[r²SCAN] Rh₂ZnO₅ (#62) (remark: the magnetic order is undecided): net moment = 0.0 μB per atom
[r2SCAN+rVV10] CTeO₅ (#2): density = 3.60 g/cm³, energy above competing phases = 57 meV/atom, cohesive energy = 4.61 eV/atom
[HSE06] Nb₁₂Ta₂Na₇K₇O₂₈ (#147): calculated band gap = 2.2 eV
[r²SCAN] ScCu₃O₆ (#164): calculated band gap = 0.5 eV
[r2SCAN+U] MnZnO₂ (#166): energy of formation = -1.8 eV per atom
[r²SCAN] SiO2 (I4/mcm): energy of formation = -2.6 eV per atom [experimental value: SiO2 (cristobalite): formation enthalpy -909.5 kJ/mol (298 K)]
[r2SCAN+U] MgCuO₂ (#123): calculated band gap = 1.1 eV
[r2SCAN+rVV10] Bi₂VLu (#63): energy of formation = -0.4 eV per atom